1. KLiS2Zn(100) surface [I-4m2], 3.9 Å film: GGA-PBE (remark: doubtful: it includes the strain energy of another functional's geometry) surface energy σ 0.3 J m-2
2. In2GaAlSb4 [P3m1], neutral In vacancy (site 2 of 2), 32-atom cell, from the pure elements: PBE+D4 (remark: doubtful: the cell isn't fully relaxed) formation energy 1.7 eV
3. AlGa3Sb4 [P3m1], Se_{Sb} (site 1 of 4), 1 in 16: r²SCAN substitution energy E_sub 0.1 eV
4. GeSb4Se8Sn [Cm], free-standing 2D crystal, 1 layer: DFT-LDA (remark: doubtful: it includes the strain energy of another functional's geometry) E_form -0.2 eV per atom